Computed values

* orthorhombic ordered Mg0.75Cd0.25O (space group Pmmm): PBEsol E_form -2.31 eV/atom
* orthorhombic Ca2MgO4Zn (space group Pmm2): rev-vdW-DF2 E_form -2.53 eV/atom
* trigonal CdPbSnTe3 (space group P3m1): PET-OMAD-S (machine-learned potential) E_form -0.31 eV/atom
* MgAg2Mn2O6 (space group R-3): rSCAN (remark: doubtful: it includes the strain energy of another functional's geometry) E_form -1.72 eV/atom
* rhombohedral Ga3In2N4Sb (space group R3m): WC (remark: doubtful: it includes the strain energy of another functional's geometry) E_form -0.16 eV/atom
* PbBiAsSe5 (space group P-1): HSE06 E_form -0.25 eV/atom
* trigonal Mo2S3Te5V2 (space group P3m1): HSE06 (remark: doubtful: it includes the strain energy of another functional's geometry) E_form -0.56 eV/atom
* tetragonal FePtRh (space group I4mm): WC (remark: not the ground state; doubtful: it includes the strain energy of another functional's geometry) E_form -0.08 eV/atom
* trigonal CGaHfTa (space group P-3m1): r²SCAN E_form -0.74 eV/atom
* cubic BiSc (space group Pm-3m): SCAN E_form -0.53 eV/atom
* rhombohedral Cl6CsIn2La (space group R3): HSE06 E_form -1.80 eV/atom
* tetragonal As4LiPt3Sr2 (space group P-4m2): vdW-DF-C09 (remark: doubtful: it includes the strain energy of another functional's geometry) E_form -0.84 eV/atom
* orthorhombic CoNb5PtRu5 (space group Imm2): HSE06 E_form -0.33 eV/atom
* TaW2Cu (space group Fm-3m): PBEsol E_form 0.44 eV/atom
* tetragonal Au4CaIn2 (space group I4/mmm): PBEsol E_form -0.43 eV/atom
* Lu2Ni8ZnAu (space group P-4m2): PET-OMat-S (machine-learned potential) E_form -0.42 eV/atom
* monoclinic AgCl3K (space group C2/c): r²SCAN E_form -1.22 eV/atom
* W2TiSe4Te2 (space group P3m1): rVV10 E_form -0.40 eV/atom
* monoclinic C4CrMo2W (space group Cm): r²SCAN E_form -0.09 eV/atom
* trigonal ordered Zr0.5Hf0.5N (space group P3m1): WC (remark: doubtful: it includes the strain energy of another functional's geometry) E_form -1.91 eV/atom
* SrCoF6 (space group R-3m): PBEsol (remark: doubtful) E_form -2.55 eV/atom
* tetragonal Co2Fe9Pd (space group P4/mmm): r²SCAN (remark: doubtful: it includes the strain energy of another functional's geometry) E_form -0.08 eV/atom
* monoclinic Fe10InSn (space group C2/m): SevenNet-l3i5 (machine-learned potential) E_form 0.05 eV/atom
* cubic Pt2ScZn (space group Fm-3m): PET-MAD-S 1.6 (machine-learned potential) E_form -1.00 eV/atom